scandium zirconate (Sc$_4$Zr$_3$O$_{12}$) [No. 1], electron carriers / r²SCAN with spin–orbit coupling / thermoelectric power (TEP) at 900 K with doping of 1e+18 per cubic centimetre -793 uV/K / thermoelectric power (TEP) at 900 K with doping of 1e+19 per cubic centimetre -595 uV/K / thermoelectric power (TEP) at 900 K with doping of 1e+20 per cubic centimetre -397 uV/K / thermoelectric power (TEP) at 900 K with doping of 1e+21 per cubic centimetre -204 uV/K
ordered Ba$_{1.5}$Ca$_{0.5}$GeO$_4$ [No. 164], electron carriers / HSE06 with spin–orbit coupling / thermoelectric power (TEP) at 900 K with doping of 1e+18 per cubic centimetre -519 uV/K / thermoelectric power (TEP) at 900 K with doping of 1e+19 per cubic centimetre -323 uV/K / thermoelectric power (TEP) at 900 K with doping of 1e+20 per cubic centimetre -145 uV/K
half-Heusler SnInLi, p-type conduction / r²SCAN with spin–orbit coupling (remark: The undoped crystal's own electrons and holes change the coefficient by 10 μV/K or more up to 10²⁰ per cm³ at 300 K, up to 10²⁰ at 600 K and up to 10²⁰ at 900 K, and the second set's often at heavier doping and lower temperature too. Those values, of which some even have their sign reversed, hang on the overlap, and on giving electrons and holes the same relaxation time. r2SCAN can close a real gap. HSE06 gives these bands no gap) / thermoelectric power (TEP) at 900 K with doping of 1e+18 per cubic centimetre -35 uV/K / thermoelectric power (TEP) at 900 K with doping of 1e+19 per cubic centimetre -32 uV/K / thermoelectric power (TEP) at 900 K with doping of 1e+20 per cubic centimetre -1 uV/K / thermoelectric power (TEP) at 900 K with doping of 1e+21 per cubic centimetre 57 uV/K
BaSrZn2O2Te2 [P3m1], electrons / r²SCAN with spin–orbit coupling / thermoelectric power (TEP) at 900 K with doping of 1e+18 per cubic centimetre -530 uV/K / thermoelectric power (TEP) at 900 K with doping of 1e+19 per cubic centimetre -342 uV/K / thermoelectric power (TEP) at 900 K with doping of 1e+20 per cubic centimetre -213 uV/K / thermoelectric power (TEP) at 900 K with doping of 1e+21 per cubic centimetre -114 uV/K
niobium diphosphide (NbP$_2$) [No. 12], electron carriers / HSE06 with spin–orbit coupling / thermoelectric power (TEP) at 900 K with doping of 1e+18 per cubic centimetre 4 uV/K / thermoelectric power (TEP) at 900 K with doping of 1e+19 per cubic centimetre 0 uV/K / thermoelectric power (TEP) at 900 K with doping of 1e+20 per cubic centimetre -38 uV/K / thermoelectric power (TEP) at 900 K with doping of 1e+21 per cubic centimetre -61 uV/K
B8 barium oxide, p-type conduction / r²SCAN with spin–orbit coupling / thermoelectric power (TEP) at 900 K with doping of 1e+18 per cubic centimetre 860 uV/K / thermoelectric power (TEP) at 900 K with doping of 1e+19 per cubic centimetre 662 uV/K / thermoelectric power (TEP) at 900 K with doping of 1e+20 per cubic centimetre 464 uV/K / thermoelectric power (TEP) at 900 K with doping of 1e+21 per cubic centimetre 269 uV/K
CdHg$_2$TeSe$_2$ [No. 36], p-type conduction / r²SCAN with spin–orbit coupling (remark: The undoped crystal's own electrons and holes change the coefficient by 10 μV/K or more up to 10¹⁹ per cm³ at 300 K, up to 10²⁰ at 600 K and up to 10²⁰ at 900 K, and the second set's often at heavier doping and lower temperature too. Those values, of which some even have their sign reversed, hang on the gap, and on giving electrons and holes the same relaxation time. r2SCAN usually makes a gap too narrow. HSE06 gives these bands a gap of 0.29 eV) / thermoelectric power (TEP) at 900 K with doping of 1e+18 per cubic centimetre -76 uV/K / thermoelectric power (TEP) at 900 K with doping of 1e+19 per cubic centimetre -32 uV/K / thermoelectric power (TEP) at 900 K with doping of 1e+20 per cubic centimetre 196 uV/K / thermoelectric power (TEP) at 900 K with doping of 1e+21 per cubic centimetre 104 uV/K
chalcopyrite CdSnP2 [I-42d], holes / r²SCAN with spin–orbit coupling (remark: The undoped crystal's own electrons and holes change the coefficient by 10 μV/K or more up to 10¹⁸ per cm³ at 900 K, and the second set's often at heavier doping and lower temperature too. Those values hang on the gap, and on giving electrons and holes the same relaxation time. r2SCAN usually makes a gap too narrow. HSE06 gives these bands a gap of 1.24 eV) / thermoelectric power (TEP) at 900 K with doping of 1e+18 per cubic centimetre 614 uV/K / thermoelectric power (TEP) at 900 K with doping of 1e+19 per cubic centimetre 477 uV/K / thermoelectric power (TEP) at 900 K with doping of 1e+20 per cubic centimetre 287 uV/K / thermoelectric power (TEP) at 900 K with doping of 1e+21 per cubic centimetre 125 uV/K